Calculated properties

lithium thioantimonate(III) (Pna2$_1$, #33) was studied in r²SCAN, where its averaged LO-phonon energy E$_{LO}$ equals 39 meV. Within r2SCAN+SOC, p-type conduction in bismuth indate (Pcca, #54) is found to have a Seebeck coefficient α for a doping density of 1e+18/cm³ at 300 K of 694 μV/K, a Seebeck coefficient α for a doping density of 1e+19/cm³ at 300 K of 497 μV/K, a Seebeck coefficient α for a doping density of 1e+20/cm³ at 300 K of 305 μV/K and a Seebeck coefficient α for a doping density of 1e+21/cm³ at 300 K of 140 μV/K. GaAl3As4 (P-43m) was studied in r²SCAN, where its Fröhlich polaron constant α of conduction electrons equals 0.146, its polaron binding energy E$_{pol}$ (electron) equals 6.4 meV, its electron effective mass including polaronic renormalisation equals 0.16 m_e, its hole Fröhlich coupling constant equals 0.271, its hole polaron binding energy equals 12 meV and its m* (hole polaron) equals 0.55 m_e. Within r²SCAN, alpha-yttrium sulfide fluoride (P4/nmm, #129) is found to have a Δa/a (%) per 1% ΔV/V of 0.32 and a relative change in cell parameter c (%) for a relative volume change of 1% of 0.37. Within r²SCAN, Ag$_6$V$_2$O$_5$(AsO$_4$)$_2$ (C2/c, #15) is found to have a centroid of the Ag-projected phonon DOS of 79 cm⁻¹, a centroid of the V-projected phonon DOS of 356 cm⁻¹, a centroid of the As-projected phonon DOS of 315 cm⁻¹ and a centroid of the O-projected phonon DOS of 426 cm⁻¹. B-type AlP3O9 (P21/c) was studied in r²SCAN, where its hull distance equals 0.0 meV per atom, its atomisation energy per atom equals 5.58 eV/atom and its volumetric mass density equals 2.39 g/cm^3. In experiments on AlP3O9 (phase not stated), the density is 2.78 g/cm³ (298 K). KSmHP$_3$O$_{10}$ (P$\bar{1}$, #2) was studied in r²SCAN, where its maximum phonon wavenumber equals 2866 cm⁻¹, its frequency of the highest longitudinal optical (LO) mode at the Γ point equals 2866 cm⁻¹, its average phonon frequency ⟨ω⟩ equals 557 cm⁻¹, its Debye temperature Θ$_D$ based on the mean phonon frequency ⟨ω⟩ equals 1068 K, its largest phonon band gap equals 1493 cm⁻¹ and its zero-point energy correction equals 103.5 meV per atom. ThCr2Si2-type LaPd$_2$As$_2$ was studied in r²SCAN, where its NN As–As separation equals 2.51 Å, its Pd–As nearest-neighbor distance equals 2.55 Å and its La–As nearest-neighbor distance equals 3.31 Å.